Within HISS, Sc on Hf's site next to interstitial Cu in monoclinic HfO2 (P21/c) (net spin 0 μB at charge +2 and 1 μB at charge +1) (remark: such values missed their lab check) is found to have an emission width at 0 K (electron capture at charge +2) of 0.63 eV.